First-principles data

With HISS + one-dimensional multiphonon theory with HSE06 coupling, we obtain for a Ga substitutional on Si adjacent to a Zr substitutional on Si (Ga_Si–Zr_Si) in quartz (SiO2) (No. 154) (μ_tot(q = +1) = 2 μB, μ_tot(q = 0) = 1 μB, q = +1 in a metastable atomic configuration) (remark: the same atoms are lower as another defect; from an extrapolated curve; such values missed their lab check badly, and real capture can be far faster) a direct NMP hole capture cross section, 300 K, charge state 0 of 1.6e-15 cm².
With r2SCAN + one-dimensional multiphonon theory with HSE06 coupling, we obtain for a Mo substitutional on Al (Mo_Al) in α-Al2O3 (total magnetic moment 0 μB for q = +3 and 1 μB for q = +2) (remark: the repulsion is overstated; such values missed their lab check badly, and real capture can be far faster) a direct NMP hole capture cross section, 300 K, charge state +2 of 2.1e-21 cm².
Calculations on a Ga substitutional on Si adjacent to the Si vacancy (Ga_Si–V_Si) in 4H-SiC (hh configuration (hexagonal Si site + hexagonal Si site), total magnetic moment 1 μB for q = 0 and 2 μB for q = -1, metastable configuration for q = -1) with HSE06 + one-dimensional multiphonon theory (remark: the same atoms are lower as another defect; may be a broken-symmetry spin state; the spin is unsure; the pair isn't bound at some charges; other routes probably dominate; such values missed their lab check badly, and real capture can be far faster) yield a direct NMP hole capture cross section, 300 K, charge state -1 of 4.3e-15 cm², a direct NMP hole capture cross section, 150 K, charge state -1 of 6.7e-15 cm², a direct NMP hole capture cross section, 450 K, charge state -1 of 4e-15 cm², a hole trapping coefficient at 300 K via direct multiphonon emission, trap charge state -1 prior to capture of 3.9e-08 cm³/s and a local Arrhenius activation energy of the cross-section for capturing a hole at charge -1, near 300 K of -0.01 eV.
Calculations on a Ga-on-Zn antisite defect adjacent to the Zn vacancy (Ga_Zn–V_Zn) in InGaZnO4 (No. 10) (ordered-cation model, N↑ − N↓ equivalent to 1 μB at q = 0 and 0 μB at q = -1) with DD-r2SCAN + one-dimensional multiphonon theory with HSE06 coupling (remark: one charge is never the lowest (negative U); from an extrapolated curve; near or past the s-wave limit, so it only shows fast capture; such values missed their lab check badly, and real capture can be far faster) yield a direct NMP hole capture cross section, 300 K, charge state -1 of 2.7e-14 cm².
With DD-r2SCAN + one-dimensional multiphonon theory with HSE06 coupling, we obtain for Au on a lattice site adjacent to N on a lattice site (Au_Si–N_Si) in diamond cubic Si (total magnetic moment 2 μB for q = 0 and 1 μB for q = -1) (remark: the spin is unsure; from an extrapolated curve; other routes probably dominate; such values missed their lab check badly, and real capture can be far faster) a direct NMP hole capture cross section, 300 K, charge state -1 of 3.8e-21 cm².
With HISS + one-dimensional multiphonon theory with HSE06 coupling, we obtain for a Se substitutional on O (Se_O) in monoclinic ZrO2 (O site surrounded by 3 Zr atoms averaging 2.09 Å away, m_tot(q = +4) = 0 μB, m_tot(q = +3) = 1 μB, q = +4 not in its ground-state configuration) (remark: it has rearranged away from the named sites; one charge is never the lowest (negative U); the host also self-traps holes; the repulsion is overstated; such values missed their lab check badly, and real capture can be far faster) a direct NMP hole capture cross section, 300 K, charge state +3 of 6.9e-22 cm².
Calculations on a Mg substitutional on Hf adjacent to a Ti substitutional on Hf (Mg_Hf–Ti_Hf) in baddeleyite-type HfO2 (μ_tot(q = 0) = 0 μB, μ_tot(q = -1) = 1 μB, q = 0 in a metastable atomic configuration) with HSE06 + one-dimensional multiphonon theory (remark: may be a broken-symmetry spin state; one charge is never the lowest (negative U); the carrier changes its orbital on the way; the host also self-traps holes; from an extrapolated curve; near or past the s-wave limit, so it only shows fast capture; such values missed their lab check badly, and real capture can be far faster) yield a direct NMP hole capture cross section, 300 K, charge state -1 of 1.1e-13 cm², a direct NMP hole capture cross section, 150 K, charge state -1 of 1e-13 cm², a direct NMP hole capture cross section, 450 K, charge state -1 of 1.1e-13 cm², a hole trapping coefficient at 300 K via direct multiphonon emission, trap charge state -1 prior to capture of 7.1e-07 cm³/s and a local Arrhenius activation energy of the cross-section for capturing a hole at charge -1, near 300 K of 0.00 eV.